| formula | space group | method | remark | formation energy [eV per atom] |
|---|---|---|---|---|
| monoclinic AgNi3Sn3 | Cm, No. 8 | PET-OMat-S (machine-learned potential) | - | -0.13 |
| tetragonal CoGeLaN | P4/nmm, No. 129 | r2SCAN meta-GGA | - | -0.92 |
| monoclinic AsCd2Cu3O6 | C2/m, No. 12 | r2SCAN meta-GGA | - | -1.02 |
| AgZnTe2 | I-42d | vdW-DF3-opt1 | doubtful: it includes the strain energy of another functional's geometry | -0.10 |
| orthorhombic Co4FeGa3 | Pmmm, No. 47 | MS-B86bl | doubtful: it includes the strain energy of another functional's geometry | -0.30 |
| orthorhombic Lu2SiZn3 | Fmmm, No. 69 | PET-OMAD-S (machine-learned potential) | - | -0.47 |
| trigonal AuCu5Sn6 | P-3m1, No. 164 | PET-OMat-S (machine-learned potential) | - | -0.06 |
| Na3GaTe4 | I-42m | MS1 | doubtful: it includes the strain energy of another functional's geometry | -0.43 |